PBE+D3(BJ) run on ScVAs2Br2 [Pm], sheet, 2 layers finished: average nearest-neighbor distance ⟨dNN⟩ = 2.506 Å, thickness excluding van der Waals radii = 9.504 Å, average layer spacing d_avg = 6.148 Å